{"compound": "hydroxylated w-ZnO(0001) with a bridging OH coverage of 5.6 nm⁻²", "system": "surface Zn atom (bonded to 3 O; 1.3 Å below the adsorbate-free surface's top heavy atom) beside reacted AlEt3 (split into C4H10Al (on O) and C2H5 (on Zn)), adsorbate coverage of 0.92 per nm²", "method": "PBEsol ΔSCF on r2SCAN+rVV10 geometries", "remark": "its lab check passed, but had no case like this; the slab has an unscreened polarization field; the slab's own field lowers the top's lines by roughly 0.2 eV against the substrate's; its calibration, in a metal, may not carry over; other products may be lower", "core-level Zn 2p3/2 binding energy (from the vacuum level of the adsorbate-free surface, calibrated to one measured line) [eV]": 1024.49}
{"compound": "bare zinc-blende ZnS(110)", "system": "surface Zn atom (bonded to 2 S, and to 2 Cl of the adsorbate; 0.3 Å below the adsorbate-free surface's top heavy atom) beside reacted SiCl4 (split into Cl3Si (on S and Zn) and Cl (on Zn)), adsorbate coverage of 0.82 per nm²", "method": "r2SCAN ΔSCF on r2SCAN+rVV10 geometries", "remark": "its lab check passed, but had no case like this; its calibration, in a metal, may not carry over; other products may be lower", "core-level Zn 2p3/2 binding energy (from the vacuum level of the adsorbate-free surface, calibrated to one measured line) [eV]": 1027.82}